DFT results

crystal, space group, functional, bulk modulus [GPa]
Co-Ni-Ga compound Co₅NiGa₆, "Cmmm, No. 65", DFT-r2SCAN, 179
Y2CoCuGe4, Amm2, DFT-r2SCAN, 104
W-Pd-Pt compound WPd₂Pt₂, "C2/m, No. 12", DFT-r2SCAN, 263
Sr-La-Mg compound SrLaMg₄, "F4̄3m, No. 216", DFT-r2SCAN, 32
rubidium nickel bromide Rb₂NiBr₅, "I4mm, No. 107", r2SCAN+U+rVV10, 17
B₄C₄V₇, "Immm, No. 71", DFT-r2SCAN, 299
Mg-Pd-Ga compound Mg₃PdGa, "Pmmn, No. 59", DFT-r2SCAN, 66
tantalum niobium manganese boride TaNbMnB₄, "Imm2, No. 44", DFT-r2SCAN, 265
CdCu₂S₂Se₂Sn, "C2, No. 5", DFT-r2SCAN, 66
PrP₂ (praseodymium diphosphide), "P2₁/c, No. 14", DFT-r2SCAN, 79
Pd-Au-Ga compound PdAu₂Ga₆, "Immm, No. 71", DFT-r2SCAN, 84
manganese cobalt gold nitride MnCo₂AuN, "P4/mmm, No. 123", DFT-r2SCAN, 187